DFT results

With r2SCAN+rVV10, we obtain for cubic C(111) covered by Ag2GeS3(010) a closest atomic contact across the interface of 1.86 Å. Calculations on Zr3GeO8(001) covered by TiSi(210) with r2SCAN+rVV10 yield a closest atomic contact across the interface of 1.93 Å and an interfacial dipole of -0.14 eV. Calculations on a film of crystalline Ru on a-HfSiO4, with 4.5 O/nm² at the interface with r2SCAN with HSE06 band edges (remark: a learned potential made the glass; doubtful) yield a barrier height ΦBp of 3.405 eV. With r²SCAN, we obtain for the β-Ga2O3(001)/NbNi3 interface a γ_int of 1.66 J/m². Calculations on Cr(100) covered by Ti2AlN(0001) with r2SCAN+rVV10 yield a work of separation of 3.70 J/m², a closest atomic contact across the interface of 2.50 Å and a work function difference (Ti2AlN minus Cr) of 1.05 eV. Calculations on GaSe(0001) [P63/mmc] covered by rhombohedral Al2O3(0001) with r2SCAN+rVV10 yield a work of separation of 0.33 J/m², a closest atomic contact across the interface of 2.92 Å and an interfacial dipole of 0.57 eV. Calculations on the Sr0.5Pb0.5HfO3/PbSnO3 interface, strained to Sr0.5Ca0.5Hf0.75Sn0.25O3 (001) with a dielectric-dependent hybrid + spin-orbit coupling yield a VBM of Sr0.5Pb0.5HfO3 relative to PbSnO3 of 0.317 eV, a computed Eg(Sr0.5Pb0.5HfO3) of 4.126 eV and a computed Eg(PbSnO3) of 3.043 eV. With r2SCAN+rVV10, we obtain for BaPbO3(121) covered by hexagonal NbN(10-10) a closest atomic contact across the interface of 1.80 Å and an interfacial dipole of 0.34 eV.